triclinic AgBr₈In₂Rb [P1̄] by PET-OMat-S+D3(BJ) (machine-learned potential) (remark: doubtful: the cell and its end members may not have kept one structure) => alloy formation enthalpy from the P21/c parent compounds RbInBr₄ and AgInBr₄ 5.545 meV per atom